First-principles data

rhombohedral Ba₃MnPuS₆ (No. 167) was studied in r²SCAN+rVV10, where its electrons per atom (filled shells, Ba 5p) equals 6.0, its band centre from the Fermi level (filled shells, Ba 5p) equals -12.85 eV, its electrons per atom (filled shells, Mn 3d) equals 5.3, its band centre from the Fermi level (filled shells, Mn 3d) equals -3.19 eV, its electrons per atom (filled shells, Pu 6d) equals 2.4 and its electrons per atom (filled shells, Pu 5f) equals 5.1.
hexagonal Cu₃Sn (No. 194) was studied in r2SCAN meta-GGA, where its electrons per atom (filled shells, Cu 3d) equals 9.8, its band centre from the Fermi level (filled shells, Cu 3d) equals -3.32 eV, its electrons per atom (filled shells, Sn 5s) equals 1.6, its band centre from the Fermi level (filled shells, Sn 5s) equals -8.00 eV, its electrons per atom (filled shells, Sn 5p) equals 3.3 and its band centre from the Fermi level (filled shells, Sn 5p) equals -3.93 eV.
hexagonal iron monogermanide (No. 191) was studied in r2SCAN meta-GGA, where its electrons per atom (filled shells, Fe 3d) equals 6.8, its band centre from the Fermi level (filled shells, Fe 3d) equals -2.98 eV, its electrons per atom (filled shells, Ge 4s) equals 1.5, its band centre from the Fermi level (filled shells, Ge 4s) equals -9.42 eV, its electrons per atom (filled shells, Ge 4p) equals 2.9 and its band centre from the Fermi level (filled shells, Ge 4p) equals -4.09 eV.
SmPdGa (Pnma) was studied in r2SCAN meta-GGA, where its electrons per atom (filled shells, Ga 4p) equals 2.2 and its band centre from the Fermi level (filled shells, Ga 4p) equals -2.38 eV.